With DFT (PBEsol), we obtain for WTi5C3N3 (space group P4mm) a volume of 9.7 Å³/atom. Calculations on trigonal CsScCdCl6 (space group P312, No. 149) with r2SCAN meta-GGA (remark: doubtful) yield a mean electron mass of 2.11 m_e.